Calculated properties

We ran optB88-vdW//rev-vdW-DF2 on the reaction Ni(CH2CHCH2)(Cp)* → Ni(cyclo[CCHCHCHCH])(CH2CHCH2)* + H* on Ni/Si-terminated NiSi(111) precovered with 5.2 Cl per nm² (1.16 nm² surface supercell) (remark: the same calculation in rev-vdW-DF2 missed its lab check on clean surfaces' barriers; the layer rearranges into a higher form than its reference, and a lower one may exist; the search may have missed a lower arrangement of the layer) and found that its barrier height from the adsorbed reactant to the transition state is 1.16 eV and its ETS relative to the gas-phase reactant is 0.30 eV. We ran optB86b-vdW on r2SCAN geometries on Y on Si's site in TiSi2 [Fddd] (remark: not checked against measurements) and found that its solution energy of Y relative to bulk Y and bulk Si is 2.09 eV. We ran HSE06-D3(BJ)//r2SCAN+rVV10 on the reaction GeCl4(g) → GeCl3* + Cl* (dissociative adsorption; GeCl3 goes to the Ge rest atom and Cl to the Ge adatom) at an adatom and the nearest rest atom (bare Ge and bare Ge) on clean Ge(111)-2×2 with adatoms (1.66 nm² cell) (remark: r2SCAN+rVV10 missed its lab check on barriers; the saddle may be that of another motion) and found that its forward reaction barrier from the adsorbed state is 0.02 eV, its ETS relative to separated reactants is -0.72 eV, its reverse activation energy is 1.57 eV and its overall kinetic barrier (largest cumulative energy climb between any state and a later one) is 0.02 eV. When N-on-O substitutional defect near the amorphous HfO2/amorphous InGaZn4O7 heterointerface (interface 2, depth 1.9 Å into a-InGaZn4O7, CN(Ga) = 1, CN(In) = 1, CN(Zn) = 2) is calculated with HISS (remark: one site in one model; a nearby site is lower; a lower state of another sort isn't counted; includes a wider rearrangement of the stack; not converged with the cell's size; the same calculation in HSE06 missed its lab check), the +5/-1 trap level above the valence band edge of amorphous InGaZn4O7 is 2.34 eV. When the reaction Al(CH3)2(Cp)* → Al(CH3)2* + (Cp)* on Al-terminated Ni2Al3(10-11) is calculated with harmonic transition-state theory on RPBE//rev-vdW-DF2, the log10 of the reverse rate coefficient in s⁻¹ per surface site at 300 °C, for unit coverages of the reacting species is 6.1 and the log10 of the reactive sticking probability at 300 °C is -3.4. When NH3 adsorbed on Ir(111) precovered with 1.9 hfac per nm² (1.61 nm² cell, hfac: hexafluoroacetylacetonate) is calculated with optB88-vdW//rev-vdW-DF2 (remark: the same calculation in rev-vdW-DF2 missed its lab check on clean surfaces), the adsorption energy E_ads (negative = bound) is -1.52 eV. When a gain peak (mostly the antisymmetric C-H stretch of CH3 bonded to Si) in the infrared difference spectrum (after less before, reacting groups only, field normal to the surface, 20 cm-1 line width) of the step SiMe3(NMe2) → SiMe3* + NMe2* on Ru(0001), with a quarter layer of O in hcp hollows (2×2) (1.0 nm² cell) is calculated with r2SCAN+rVV10 (remark: such values missed their lab check in r2SCAN+rVV10; the product may have lower forms), the vibrational frequency in the harmonic approximation is 3089 1/cm. When nickel at the coincidence-lattice interface of iridium (111) with the tantalum-terminated (0001) face of WC-type TaN (solute coverage 1 atom per 1.02 nm², 16:13 coincidence cell, 13.9° rotation, TaN strained 2.7% and 2.7%) is calculated with r²SCAN (remark: not checked against measurements; an idealized interface, with no sites tried inside the TaN; the host has moments that may be an artifact; the conductor would break within itself first), the free-surface segregation energy of a solute from a substitutional site in bulk Ir to the TaN fracture surface (negative if bound) is -0.49 eV. We ran a mean-field microkinetic model on optB88-vdW//rev-vdW-DF2 (worse than guessing on published processes) on thermal ALD of Co on Co(0001) from Co(acac)2, then AlH3(N(CH3)3) (doses: 10 Pa for 2 s then 100 Pa for 10 s, with 5 s purges, acac: acetylacetonate) (remark: this model missed its lab check; the model has no sink for the precursor's carbon, so any that stays limits growth; saturation is unsure, as dense layers rebuild the surface; the cycles deposit an excess of the co-reactant's metal, off the film's composition, with solid CoAl favoured; the co-reactant alone keeps depositing its own metal) and found that its net per-cycle Co growth at 200 °C is 0.63 atoms/nm² and its net per-cycle Co growth at 300 °C is 1.2 atoms/nm². We ran rev-vdW-DF2//r2SCAN+rVV10 on the etch step (*O)3SiF + HF(g) + NH3(g) → (*O)2SiF2 + *OH + NH3(g) (HF breaking the Si-O back bond, with NH3 as the proton's relay) on a-SiO2 (4.1 F/nm²) (Si center, neighbors before reaction F (1.56 Å), O (1.61 Å), O (1.62 Å) and O (1.64 Å), scission of the 1.64 Å bond, 1.45 nm² cell) (remark: r2SCAN+rVV10 missed its lab check on barriers; one patch of a glass that a learned potential made; one site of one small amorphous model; the surface is metastable, as it has a lower form) and found that its ΔE‡ relative to the adsorbed reactants is 0.41 eV, its TS energy relative to isolated reactants is -0.86 eV, its reverse barrier from the adsorbed products is 1.15 eV and its overall activation barrier including desorption (largest uphill energy difference from any state to a later one) is 0.83 eV. When an O atom (bonded to C) of intact adsorbed CO on bare monoclinic HfO2(-111) (coverage 0.76 per nm²) is calculated with HSE06 ΔSCF on r2SCAN+rVV10 geometries (remark: not checked against measurements; less sure, as electrons probably drifted into a level that the hole pulls down), the ΔBE(O 1s) vs. O bonded to C in CO(g) is -1.52 eV. When P_i in Al3Ti [I4/mmm] (P_PH3 = P_H2 = 1 bar, solid solution only, compounds not considered) is calculated with PBEsol on rescaled r2SCAN geometries (remark: not checked against measurements), the log10 of the equilibrium concentration of dissolved P in atoms per host atom at 100 °C is -16.2, the log10 of the equilibrium concentration of dissolved P in atoms per host atom at 400 °C is -8.8 and the log10 of the equilibrium concentration of dissolved P in atoms per host atom at 800 °C is -5.2. We ran rev-vdW-DF2 on the step Si(CH3)(CHCH2)* → SiCHCH2* + CH3* on the (001) surface of η2-CuAl (b < c < a) with Al/Cu termination (remark: this method missed its lab check) and found that its barrier height from the adsorbed reactant to the transition state is 1.01 eV. When an O atom (bonded to 1 In and 2 Ga at 1.81 to 2.06 Å) in amorphous In-Ga oxide (In:Ga = 1:2) (defect-free, quenched sample 7) is calculated with HSE06 on r2SCAN geometries (remark: such values missed their lab check; a learned potential made the glass), the ¹⁷O quadrupole coupling C_Q (eQV_zz/h) is 5.58 MHz. When a Zn atom (bonded to 5 O; 2.78 Å from the defect) at interstitial H (charge +1; as a hydroxyl; nearest metals In at 2.4 Å, In at 2.6 Å, Zn at 2.8 Å, In at 2.8 Å and In at 2.8 Å) in a-InZnO (In:Zn = 5:1) is calculated with HSE06 on r2SCAN geometries (remark: such values missed their lab check; a learned potential made the glass; the sign means little, as η is near 1), the electric quadrupole interaction constant C_Q(⁶⁷Zn) is 26.2 MHz. When the Pt_Si-Te_Si complex in Si (charge +2, atom: Si with 3 Si at 2.33 to 2.35 Å and 1 Te at 2.59 Å, 2.6 Å from the defect) is calculated with PBEsol ΔSCF on r2SCAN geometries (remark: such values missed their lab check; one k-point can split like atoms by about 0.3 eV; the frozen core may make Si's shifts 10 to 20% too large), the Si 2p core-level shift (CLS) referenced to the ideal bulk crystal is 0.99 eV. We ran LC-ωPBE-D3(BJ)/SMD//B3LYP-D4 on acidic Cd–S hydrolysis (cluster: Cd(OH)(H2O)2-SH, model for: CdS, etchant: aq. H3O⁺) (3 additional explicit water molecules, 1 M etchant, hydrolysis) (remark: this method missed its lab check; the change with temperature is unreliable; the metal has fewer neighbors than in many solids, so may react far more easily than its film; the metal may hold too few waters; ωB97M-V's barriers on metals are below measured ones) and found that its log10 of the Eyring rate constant per bond (s⁻¹) at 80 °C and 1 M etchant is 4.6 and its log10 of the Eyring rate constant per bond (s⁻¹) at 160 °C and 1 M etchant is 6.1. When the Ge_Si-P_Si complex in beta-Si3N4 (total magnetic moment 0 μB for q = +1 and 1 μB for q = 0) is calculated with HISS (remark: one charge is never the lowest (negative U); such values missed their lab check), the Franck–Condon shift dFC in charge state +1, from the geometry of charge state 0 is 1.71 eV, the Huang–Rhys factor for lattice relaxation after the charge-state change 0 → +1, evaluated in charge state +1 is 33, the effective harmonic phonon energy of the q = +1 potential energy curve in the +1/0 configuration coordinate diagram is 47 meV, the Franck–Condon shift dFC in charge state 0, from the geometry of charge state +1 is 1.19 eV, the Huang–Rhys factor for lattice relaxation after the charge-state change +1 → 0, evaluated in charge state 0 is 24 and the effective harmonic phonon energy of the q = 0 potential energy curve in the +1/0 configuration coordinate diagram is 44 meV. When the reaction NiCp2(g) + 20 N2O(g) → Ni(s) + 10 CO2(g) + 5 H2(g) + 20 N2(g) is calculated with RPBE//rev-vdW-DF2 (remark: this method missed its lab check, putting depositions too far uphill), the ΔE_rxn (electronic) is -48.87 eV, the ΔG at 200 °C with each gas at 1 bar is -59.88 eV, the ΔG at 300 °C with each gas at 1 bar is -61.83 eV and the ΔG at 400 °C with each gas at 1 bar is -63.82 eV. We ran r²SCAN on N trapped at a vacancy of Ru in RuTi [Pm-3m] (N next to 1 Ru and 4 Ti, including the vacancy's formation, N taken from N2 gas, removed Ru referred to the pure element) (remark: not checked against measurements) and found that its solution energy E_sol excluding zero-point energy is 0.94 eV and its E_sol (with ZPE) is 0.97 eV. We ran DD-r2SCAN on C_La in A-La2O3 (total magnetic moment 2 μB for q = -3 and 1 μB for q = -4) (remark: the same atoms are lower as another defect; such values missed their lab check) and found that its Franck–Condon shift dFC in charge state -3, from the geometry of charge state -4 is 1.07 eV, its Huang–Rhys factor for lattice relaxation after the charge-state change -4 → -3, evaluated in charge state -3 is 37, its effective harmonic phonon energy of the q = -3 potential energy curve in the -3/-4 configuration coordinate diagram is 23 meV, its Franck–Condon shift dFC in charge state -4, from the geometry of charge state -3 is 1.05 eV, its Huang–Rhys factor for lattice relaxation after the charge-state change -3 → -4, evaluated in charge state -4 is 34 and its effective harmonic phonon energy of the q = -4 potential energy curve in the -3/-4 configuration coordinate diagram is 26 meV. We ran GGA-PBEsol on the polar o-phase of Hf0.5Zr0.5O2 (Pca2₁) ((011) film with εxx = εyy = +2% in the film plane, one Hf16Zr16O64 SQS supercell, homogeneous reversal via space group Pbcm, O atoms traversing the cation planes) (remark: not checked against measurements) and found that its polarisation switching barrier is 149.1 meV per formula unit and its ferroelectric polarization Ps along c, half of the total reversal 2P_s is 70.1 μC cm⁻². We ran rev-vdW-DF2 on CH2NH2 adsorbed on Pt(111) (remark: this method missed its lab check) and found that its formation energy referenced to gas-phase CH4, NH3 and H2 is 0.00 eV. We ran r²SCAN on an O atom (bonded to 1 Ga and 3 Zn; 3.19 Å from the defect) at an O vacancy with one H 3.0 Å away (charge -1; as H on metal; the missing O was bonded to 2 Ga and 2 Zn; the metals nearest to the vacant site are Ga at 1.1 Å, Ga at 1.7 Å, Zn at 2.5 Å, Ga at 3.2 Å and Zn at 3.4 Å) in a-GaZnO (Ga:Zn = 2:1) (remark: such values missed their lab check; a learned potential made the glass; metals trap two of the electrons; includes a lasting rearrangement of the glass) and found that its ¹⁷O quadrupole coupling C_Q (eQV_zz/h) is 3.74 MHz and its asymmetry parameter of the nuclear quadrupole interaction is 0.82. When the etch step *AlBr2 + HBr(g) → *AlBr2-Br + H (on 1 Br) (HBr splitting its H-Br bond; once the site has reacted with 2 HBr) on bare amorphous Al2O3 (at a site with one Al that starts bonded to O at 1.70, O at 1.78, O at 1.83 and Br at 2.29 Å, 1.11 nm² cell) is calculated with r2SCAN+rVV10 (remark: one patch of a glass that a learned potential made; the product is barely a minimum; the reference surface relaxed to a lower form; the site starts with other ligands than the equation's), the out-of-plane dipole change per cell with the reaction products still adsorbed (relative to the surface before reaction, positive outwards) is -0.19 e Å. When the C_O-C_O complex in monoclinic ZrO2 [P21/c] (charge -1, spin 1/2, on the O site with 4 Zr at a mean 2.21 Å and the O site with 3 Zr at a mean 2.09 Å, about C1 symmetry, nucleus: Zr with 6 O at 2.11 to 2.21 Å and 1 C at 2.41 Å, 2.95 Å from the atom with the most spin) is calculated with HSE (remark: hardly checked against measurements for such a metal; this charge is never the stable one; much of the isotropic part may be the PAW potential's error; the isotropic part is numerically unsure by about 3 MHz; the orbital term is left out, and may be large; the isotropic part lacks core polarization), the ⁹¹Zr principal hyperfine coupling constant of smallest magnitude is -30.6 MHz, the intermediate-magnitude principal value of the ⁹¹Zr hyperfine tensor is -33.3 MHz and the zirconium-91 principal hyperfine coupling (largest in magnitude) is -50.8 MHz. We ran ωB97X-D3(BJ) on the gas-phase abstraction YCl3 + SiCl3 → YCl2 + SiCl4 and found that its entropy of reaction at 298 K and 1 bar is -19.4 J/(mol K) and its ZPE contribution to the enthalpy of reaction is 3.1 kJ/mol. When an extra Ir atom in amorphous TiO2 (charge +1, Fermi level at mid-gap, mean over cells' lowest sites) is calculated with PBEsol on r2SCAN geometries (remark: not checked against measurements; a learned potential made the glass), the solution energy relative to bulk Ir is 1.36 eV and the solution energy relative to an isolated Ir atom is -7.02 eV. When the protonolysis reaction MoF6(g) + CH3SH(g) → Mo(CH3S)F5(g) + HF(g) is calculated with transition-state theory with Eckart tunneling on ωB97M-V//ωB97X-D3(BJ) (remark: this method missed its lab check on rates), the decadic logarithm of the reaction rate constant in cm³ per molecule per second at 100 °C in the high-pressure limit is -23.7, the decadic logarithm of the reaction rate constant in cm³ per molecule per second at 200 °C in the high-pressure limit is -21.7, the decadic logarithm of the reaction rate constant in cm³ per molecule per second at 300 °C in the high-pressure limit is -20.4 and the decadic logarithm of the reaction rate constant in cm³ per molecule per second at 400 °C in the high-pressure limit is -19.4. We ran binary-encounter-Bethe (BEB) theory on G0W0 levels//ωB97X-D3(BJ) on gaseous WHF (name: fluorohydridotungsten) (remark: not checked against measurements) and found that its electron collisional ionisation rate coefficient in a Maxwellian plasma with kT_e = 2 eV is 4.7e-16 m³/s, its electron collisional ionisation rate coefficient in a Maxwellian plasma with kT_e = 3 eV is 3e-15 m³/s, its electron collisional ionisation rate coefficient in a Maxwellian plasma with kT_e = 5 eV is 1.5e-14 m³/s and its electron collisional ionisation rate coefficient in a Maxwellian plasma with kT_e = 10 eV is 6.5e-14 m³/s. We ran r²SCAN on an In atom (bonded to 6 O; 3.99 Å from the defect) at an O vacancy (charge +2; the missing O was bonded to 4 In; nearest metals In at 2.3 Å, In at 2.3 Å, In at 2.5 Å, In at 2.7 Å and Ga at 3.8 Å) in a-InGaO (In:Ga = 2:1) (remark: such values missed their lab check, which had only other elements; a learned potential made the glass) and found that its indium-115 quadrupolar coupling C_Q is -76 MHz and its asymmetry parameter of the nuclear quadrupole interaction is 0.45. We ran r²SCAN on an added nitrogen atom in amorphous Ta50Si20N30 (in one cell, at the highest saddle of the easiest endless path, with nearby atoms Si 1.76, Ta 2.04, Ta 2.13 Å away) (remark: a learned potential made the glass; no mode is imaginary here, as the unstable one also moves the host) and found that its vibration frequency of the softest of the three nitrogen modes in a static host is 290 1/cm, its median of the three nitrogen vibration frequencies in the frozen-host approximation is 391 1/cm and its vibrational frequency ν_max of N (highest of 3 modes, fixed host) is 690 1/cm.